DFT results

C6F4I2 (P21/c) was studied in HSE06+BSE, where its binding energy of the lowest direct exciton equals 1.309 eV, its energy of the lowest bright exciton equals 3.220 eV and its refractive index at 589 nm with excitons equals 2.030.
Ba2CoB2O6 (R-3m) (+3.6% biaxial strain in the (0001) plane) was studied in mBEEF, where its spin polarisation near the Fermi level equals -100 % and its largest spin moment on one atom equals 2.663 μB.
Within hybrid DFT (HSE06), La2MnP4Pd3 (P-4m2) (remark: not the ground state; doubtful) is found to have an elastic constant C44 of 50.06 GPa, a Poisson's ratio (Hill average) of 0.321, a longitudinal speed of sound in a polycrystal of 4.988 km/s, a transverse speed of sound in a polycrystal of 2.559 km/s and an elastic Debye temperature of 324.8 K.
Within rVV10, ordered Mg0.5Zn0.5Pt3 (Fm-3m) is found to have a volume of 16 Å³/atom.
CuIn2NaSe4 (I-42m) was studied in DFT (r2SCAN), where its formation energy equals -0.7 eV/atom.
Within DFT (r2SCAN), wadsleyite-type O4SiZn2 (-3.6% biaxial strain in the (100) plane) is found to have a mean electron effective mass of 0.34 m_e.
Within hybrid DFT (HSE06), ZrSi2 (P6222) is found to have a density of states within about 0.2 eV of the Fermi level of 0.326 states/eV per atom, a shear modulus (Hill average) of 111.4 GPa, a Young's modulus (Hill average) of 265.2 GPa, an elastic constant C11 of 295.2 GPa, an elastic constant C12 of 62.04 GPa and an elastic constant C13 of 47.85 GPa. When ZrSi2 (Cmcm) is measured, the Young's modulus is 263 GPa (293 K).
AuCl6CuK2 (I4/mmm) was studied in EV93, where its computed smallest direct gap equals 0.261 eV.